Calculations on TiFeLiI$_{6}$ in C2 with r2SCAN+U+rVV10 yield a volumetric mass density of 4.88 g cm⁻³ and an energy above the convex hull of competing phases of -3 meV/atom.
With DFT-r2SCAN, we obtain for AgLaTi2O6 in R32 a volumetric mass density of 6.25 g cm⁻³, an energy above the convex hull of competing phases of 46 meV/atom and an energy of cohesion of 6.30 eV per atom.